LDA run on rocksalt MgO, (110)-oriented surface, thickness t = 11.9 Å finished: VBM depth below vacuum = 4.97 eV [experiment: MgO (Fm-3m): ionisation energy 6.7 eV (MIES)]
PBEsol run on alpha-cristobalite SiO2 [P41212], (001) surface, 5.3 Å film finished: VBM depth below vacuum = 7.60 eV [experiment: SiO2 (amorphous): ionisation energy 9.4 eV]
PBEsol run on SrMgSe2 [P4/mmm], (110) surface, 11.8 Å film finished: VBM depth below vacuum = 4.52 eV
LDA run on Al2AsP [P3m1], (11-20) surface, 7.9 Å film finished: VBM depth below vacuum = 5.78 eV